compound  case  functional  result
gaseous NbCl5(py)  name: pentachloro(pyridine)niobium  ωB97M-V//ωB97X-D3(BJ)  C 2p AO contribution to the ionized MO (vertical ionization) 87 %; Cl 3p AO contribution to the ionized MO (vertical ionization) 10 %; rms radius of the orbital vacated by ionization without geometry relaxation 2.1 Å
gaseous Sc(vinyl)3  name: trivinylscandium  ωB97M-V//ωB97X-D3(BJ)  C 2p AO contribution to the ionized MO (vertical ionization) 64 %; Sc 3d AO contribution to the ionized MO (vertical ionization) 12 %; H 1s AO contribution to the ionized MO (vertical ionization) 10 %; C 2s AO contribution to the ionized MO (vertical ionization) 9 %; rms radius of the orbital vacated by ionization without geometry relaxation 1.8 Å
gaseous TaCl4(hfac)  name: tetrachloro(hexafluoroacetylacetonato)tantalum  ωB97M-V//ωB97X-D3(BJ)  C 2p AO contribution to the ionized MO (vertical ionization) 49 %; O 2p AO contribution to the ionized MO (vertical ionization) 37 %; Cl 3p AO contribution to the ionized MO (vertical ionization) 10 %; rms radius of the orbital vacated by ionization without geometry relaxation 1.9 Å